## wurtzite GaN, Sc-F pair (Sc(Ga)–F(i)), charge -1, atom: Sc with 1 F at 1.97 Å and 4 N at 2.09 to 2.15 Å, part of the defect
PBEsol ΔSCF on r2SCAN geometries results
remark: such values missed their lab check, which had only other elements
core-level Sc 2p binding-energy shift (relative to Sc on Ga's site at charge 0): -0.31 eV

## 4H-SiC [P63mc], Sc on Si's site next to interstitial C, 4H polytype, charge +1, on the Si site with 4 C at 1.88 to 1.89 Å and the C site with 4 Si at 1.89 Å, atom: Sc with 6 C at 2.07 to 2.70 Å and 3 Si at 2.69 Å, part of the defect
PBEsol ΔSCF on r2SCAN geometries results
remark: such values missed their lab check, which had only other elements
core-level Sc 2p binding-energy shift (relative to Sc on Si's site at charge -1): 0.65 eV

## cubic Sc2O3 [Ia-3], Zr on Sc's site next to interstitial H, charge 0, on the Sc site with 6 O at 2.08 to 2.16 Å, atom: Sc with 6 O at 2.07 to 2.22 Å and 1 H at 2.11 Å, 2.1 Å from the defect
r2SCAN ΔSCF results
remark: such values missed their lab check, which had only other elements
core-level Sc 2p binding-energy shift (relative to the same site in the perfect crystal): -0.06 eV
core-level Sc 2p binding-energy shift (relative to the mean over Sc's sites in the perfect crystal): -0.09 eV
initial-state part of the Sc 2p shift (relative to the same site in the perfect crystal): 0.11 eV
final-state (screening) part of the Sc 2p shift (relative to the same site in the perfect crystal): -0.17 eV

## monoclinic ZrO2 [P2_1/c], Sc-vacancy pair (Sc(Zr)–V(O)), charge +1, on the O site with 3 Zr at 2.05 to 2.16 Å, atom: Sc with 6 O at 2.06 to 2.25 Å, part of the defect
PBEsol ΔSCF on r2SCAN geometries results
remark: such values missed their lab check, which had only other elements
core-level Sc 2p binding-energy shift (relative to Sc on Zr's site at charge -1): 0.40 eV